{"compound": "3C-SiC (space group F-43m) doped with 1.8×10²¹ cm⁻³ P occupying 3.7% of the Si sites", "system": "periodic array of neutral dopants, at the undoped r2SCAN lattice, no spin-orbit coupling", "method": "LAK on r2SCAN geometries", "remark": "not checked against measurements", "carrier group velocity at the Fermi surface divided by that of the pristine host band, corrected for the array's zone folding": 0.99, "spectral weight retained by the unfolded band at EF [%]": 98, "contribution of phosphorus orbitals to the band on the Fermi surface (FS) [%]": 6.5, "replaced-atom character of the undoped band at the Fermi surface [%]": 2.6}